{"formula": "the reaction B2* → 2 B* on Si-terminated IrSi(011) (axes b < a < c)", "xc": "r2SCAN+rVV10//rev-vdW-DF2", "remark": "the same calculation in rev-vdW-DF2 missed its lab check", "energy barrier for the surface reaction from the adsorbed initial state [eV]": 1.59}
{"formula": "aqueous reaction HCl + [Si(OH)3(OGa(OH)3)]⁻ → Si(OH)4 + [GaCl(OH)3]⁻", "case": "non-ionized species at 1 mol·L⁻¹ in pure water, solvent not modeled explicitly", "xc": "ωB97M-V/SMD//B3LYP-D4", "remark": "checked against only a few measurements", "Gibbs free energy of reaction at 25 °C [kJ/mol]": -58.6, "Δ_rE (electronic) [kJ/mol]": -48.5}
{"formula": "Ti_4/β-Mo₂N(001) (bare surface)", "case": "most stable three-dimensional or standing geometry", "xc": "DFT-PBEsol", "minimum Ti–Ti distance within the cluster [Å]": 2.62, "shortest bond length to surface N [Å]": 2.01, "overall charge state of the cluster from Bader charge analysis [e]": 1.86, "net spin magnetisation of the cluster by Hirshfeld partitioning [Bohr magnetons]": 3.4, "E_adh (vs. isolated cluster at its as-adsorbed geometry, positive if bound) [eV]": 9.96}
{"formula": "Na–Co pair (neutral atoms, isolated)", "case": "lowest electronic state found, classical scattering, repulsive part of the potential, vs. center-of-mass energy", "xc": "scalar-relativistic MP2", "remark": "not checked against measurements; less sure, as one determinant describes the pair poorly", "transport cross section at 3000 eV [Å²]": 0.331}